Simulation summary

Q: What does PBE+D3(BJ) give for HfZrTiTe6 (space group P3m1)?
A: The density of states within about 0.2 eV of the Fermi level is 0.380 states/eV per atom.

Task: estimate the SevenNet-0 (machine-learned potential) result for ordered Sc0.75In0.25N (space group Cmmm, no. 65) (+1% [001] uniaxial strain).
Answer: volume 11.9 Å³ per atom

Task: estimate the rev-vdW-DF2 result for ClIn2P (space group P-6m2, no. 187).
Answer: volume 34.1 Å³ per atom

Task: estimate the PBE+D3(BJ) result for a two-dimensional crystal of GeS (isotropic in-plane strain of -0.75%).
Answer: electron affinity 3.25 eV

Q: What does PBEsol give for a two-dimensional crystal of BrOSb?
A: The electron affinity is 4.95 eV.

Q: What does PBEsol give for B2 WMo (space group Pm-3m)?
A: The elastic constant C44 is 128.8 GPa, the Poisson's ratio (Hill average) is 0.297, the longitudinal speed of sound in a polycrystal is 5.748 km/s, the transverse speed of sound in a polycrystal is 3.090 km/s and the elastic Debye temperature is 411.7 K.

Measurements on Hf0.5Zr0.5O2 (alloy, mixed orthorhombic/tetragonal) find a static permittivity of 61 (298 K, 10 nm ALD film, oxygen-deficient (0.1 s ozone dose), 1 kHz, zero bias, small-signal capacitance).
Task: estimate the PBE result for HfZrO4 (space group P-4m2).
Answer: static dielectric constant 137.7

Task: estimate the PBE result for Tl2In2IClBr2 (space group P4mm) (-2.4% uniaxial strain along [110]).
Answer: mean transverse strain 0.587 %